formula; system; functional; remark; result
a-InGaZnO (In:Ga:Zn = 2:1:3); "O atom (bonded to 2 In, 1 Ga and 1 Zn; 3.89 Å from the defect) at an O vacancy (charge +2; the missing O was bonded to 3 In and 1 Zn; nearest metals In at 2.1 Å, In at 2.4 Å, In at 2.7 Å, Zn at 2.8 Å and Zn at 3.4 Å)"; LAK on r2SCAN geometries; "such values missed their lab check; a learned potential made the glass; includes a lasting rearrangement of the glass"; ¹⁷O quadrupole coupling constant (C_Q) 2.32 MHz
amorphous In-Ga oxide (In:Ga = 1:5); "O atom (bonded to 2 In and 1 Ga; 2.59 Å from the defect) at an O vacancy with two H 3.9 and 4.1 Å away (charge 0; as two H on metals; the missing O was bonded to 3 Ga; the metals nearest to the vacant site are Ga at 2.1 Å, Ga at 2.1 Å, Ga at 2.8 Å, Ga at 2.9 Å and Ga at 2.9 Å)"; LAK on r2SCAN geometries; "such values missed their lab check; a learned potential made the glass; includes a lasting rearrangement of the glass"; ¹⁷O quadrupole coupling constant (C_Q) 4.72 MHz
amorphous In-Ga-Zn oxide (In:Ga:Zn = 1:2:1); "O atom (bonded to 2 Ga and 1 Zn; 3.68 Å from the defect) at interstitial H (charge +1; as a hydroxyl; nearest metals Ga at 2.5 Å, Ga at 2.5 Å, Zn at 2.9 Å, In at 3.0 Å and In at 4.0 Å)"; r²SCAN; "such values missed their lab check; a learned potential made the glass; includes a lasting rearrangement of the glass"; "¹⁷O quadrupole coupling constant (C_Q) 5.15 MHz; EFG tensor asymmetry 0.39"
a-Ga-Zn-O (cation ratio Ga:Zn = 1:1); "O atom (bonded to 1 Ga and 2 Zn; 3.78 Å from the defect) at an O vacancy (charge 0; the missing O was bonded to 2 Ga and 1 Zn; nearest metals Zn at 1.5 Å, Ga at 1.6 Å, Ga at 2.5 Å, Zn at 3.0 Å and Ga at 3.3 Å)"; HSE06 on r2SCAN geometries; "such values missed their lab check; a learned potential made the glass"; ¹⁷O quadrupole coupling constant (C_Q) 5.05 MHz
amorphous-phase InGaZnO4; "O atom (bonded to 2 In and 2 Zn; 3.04 Å from the defect) at an O vacancy holding one H (charge -1; as H on metal; the missing O was bonded to 3 In and 1 Zn; nearest metals In at 1.7 Å, Zn at 1.7 Å, In at 2.1 Å, In at 2.5 Å and Ga at 3.6 Å)"; LAK on r2SCAN geometries; "such values missed their lab check; a learned potential made the glass; it may ionize in a larger cell; metals trap two of the electrons, and in HSE06 such forms are almost never as stable as charge +1"; ¹⁷O quadrupole coupling constant (C_Q) 2.94 MHz
a-Ga-Zn-O (cation ratio Ga:Zn = 2:1); "O atom (bonded to 2 Ga and 1 Zn; 3.67 Å from the defect) at an O vacancy with one H 2.8 Å away (charge -1; as H on metal; the missing O was bonded to 2 Ga and 1 Zn; the metals nearest to the vacant site are Ga at 1.5 Å, Ga at 1.5 Å, Zn at 2.6 Å, Ga at 3.5 Å and Zn at 3.5 Å)"; r²SCAN; "such values missed their lab check; a learned potential made the glass; metals trap two of the electrons"; "¹⁷O quadrupole coupling constant (C_Q) 4.26 MHz; EFG tensor asymmetry 0.23"
amorphous In-Ga oxide (In:Ga = 3:1); "O atom (bonded to 3 In and 1 Ga; 2.75 Å from the defect) at interstitial H (charge +1; as a hydroxyl; nearest metals In at 2.6 Å, Ga at 2.6 Å, Ga at 2.7 Å, In at 2.9 Å and In at 2.9 Å)"; HSE06 on r2SCAN geometries; "such values missed their lab check; a learned potential made the glass"; ¹⁷O quadrupole coupling constant (C_Q) 2.92 MHz
a-InGaZnO (In:Ga:Zn = 3:2:1); O atom (bonded to 2 In and 1 Ga at 1.87 to 2.13 Å), undefected host, quenched structure no. 3; r²SCAN; "such values missed their lab check; a learned potential made the glass"; "¹⁷O quadrupole coupling constant (C_Q) 5.99 MHz; EFG tensor asymmetry 0.05"